First-principles data

1. CCHCHCCCHO adsorbed on Rh(211): rev-vdW-DF2 d<sub>min</sub>(C–Rh), adsorbate C to surface Rh 1.95 Å, d<sub>min</sub>(O–Rh), adsorbate O to surface Rh 2.15 Å, largest C-C bond length inside the adsorbate 1.45 Å, length of the C–O bond in the adsorbed state 1.26 Å